HLE16 predicts that Ca2NiWO6 in P21/c, No. 14 has a net magnetization of 0.20 μB per atom.

r2SCAN meta-GGA gives the (010) surface plane of MnAlB in C2/m, No. 12 (slab thickness = 7.3 Å) a net magnetization of 0.52 μB per atom.

r2SCAN meta-GGA gives the (101) surface plane of Fe6Co2N in I4/mmm, No. 139 (slab thickness = 4.1 Å) a net magnetization of 2.43 μB per atom.

HSE06 hybrid DFT gives Li2MnBr2Cl2 in Pmm2, No. 25 a net magnetization of 0.71 μB per atom.

HSE06 hybrid DFT predicts that the (010) surface plane of Li3SbNi2O6 in C2/m, No. 12 (slab thickness = 4.5 Å) has a net magnetization of 0.33 μB per atom.

r2SCAN+rVV10 gives Cr3Pt5 in Cmmm, No. 65 a net magnetization of 1.28 μB per atom.

GGA-PBEsol predicts that NbV3O8 in C2/m, No. 12 has a net magnetization of 0.19 μB per atom.

GGA-PBEsol gives the (110) surface of half-Heusler ErNiSb in F-43m (4.4 Å film) a net magnetization of 0.88 μB per atom.

GGA-PBEsol predicts that the (100) surface of Mn2CoNi in I-4m2 (5.2 Å film) (remark: doubtful) has a net magnetization of 0.84 μB per atom.

HISS predicts that the (110) surface of FrRbMnF6 in F-43m (12.5 Å film) has a net magnetization of 0.33 μB per atom.

r2SCAN meta-GGA gives the (001) surface plane of MoCo8 in I4/mmm, No. 139 (slab thickness = 3.5 Å) (remark: doubtful: the cell isn't fully relaxed) a net magnetization of 1.69 μB per atom.

EV93 gives the (111) surface of EuTl3 in Pm-3m (8.2 Å film) a net magnetization of 1.85 μB per atom.